Q: What does PET-MAD-S 1.6+D3(BJ) (machine-learned potential) give for ordered HgSe$_{0.25}$Te$_{0.75}$ (space group R3m, rhombohedral)?
A: The formation energy is -0.19 eV per atom.